DFT results

formula; symmetry; method; remark; average electron effective mass [mₑ]
In3Ga2P4As; Imm2; DFT (PBEsol); -; 0.05
BeHgCd2S4; R3m; r²SCAN+rVV10+SOC; -; 0.16
SrCaSe4; P2/c; HSEsol; -; 0.43
HgMn3Se3Te; P3m1; r2SCAN meta-GGA; not the ground state; 0.08
KNaS; P63/mmc; r2SCAN meta-GGA; -; 0.31
Ga5As4Sb; Cm; r2SCAN meta-GGA; -; 0.04
Na2AcBiSe4; P2/m; DFT (PBEsol); doubtful; 0.25
SrSnHgO2Cl2; Cm; DFT (PBEsol); -; 0.80